Sb6S2Se4Te3 (P1), neutral Se vacancy (site 1 of 4), 30-atom cell, from the pure elements; r2SCAN+D3(BJ); formation enthalpy: 1.35 eV
Ti3Nb3Ge4 (Amm2, no. 38), neutral point defect Va_Ge (site 1 of 3), 40-atom host supercell, chemical potentials taken from the elemental phases; PET-OMat-S (machine-learned potential); formation enthalpy: 2.76 eV
Ge2SbSe3 (P-1, no. 2), neutral point defect Va_Se (next to 3 Ge), 36-atom host supercell, chemical potentials taken from the elemental phases; r2SCAN+rVV10; formation enthalpy: 1.66 eV
MnFeSi (P3m1, no. 156), neutral point defect Si_Mn (14-fold site), 36-atom host supercell, chemical potentials taken from the elemental phases; GGA-PBEsol (remark: not the ground state); formation enthalpy: -0.65 eV
Ga4Al4Te3Se5 (P3m1, no. 156), neutral point defect Va_Te (site 1 of 3), 48-atom host supercell, chemical potentials taken from the elemental phases; r2SCAN+D3(BJ); formation enthalpy: 2.25 eV
SrAu4Sb (F-43m), neutral Sr-on-Sb antisite, 24-atom cell, from the pure elements; r²SCAN; formation enthalpy: -2.02 eV
Zr5C4N (Immm, no. 71), neutral point defect Va_C (site 2 of 2), 30-atom host supercell, chemical potentials taken from the elemental phases; r2SCAN+SOC (remark: doubtful: it includes the strain energy of another functional's geometry); formation enthalpy: 1.59 eV
Sr2Bi2O2Te3 (C2/m), neutral Bi-on-Sr antisite, 27-atom cell, from the pure elements; r²SCAN; formation enthalpy: 5.15 eV
In5GaAs3Sb3 (Cm), neutral Sb vacancy (next to 4 In), 36-atom cell, from the pure elements; rev-vdW-DF2 (remark: doubtful); formation enthalpy: 1.69 eV
MgGa2SnO6 (P-3m1), neutral Mg-on-Ga antisite, 40-atom cell, from the pure elements; r²SCAN; formation enthalpy: 0.18 eV
InAl3N3P (Pm, no. 6), neutral point defect Va_Al (site 1 of 3), 32-atom host supercell, chemical potentials taken from the elemental phases; SevenNet-l3i5 (machine-learned potential); formation enthalpy: 4.48 eV
LaFe4Cu3O12 (Im-3, no. 204), neutral point defect La_Cu, 40-atom host supercell, chemical potentials taken from the elemental phases; OFR2 (remark: doubtful: it includes the strain energy of another functional's geometry); formation enthalpy: -5.91 eV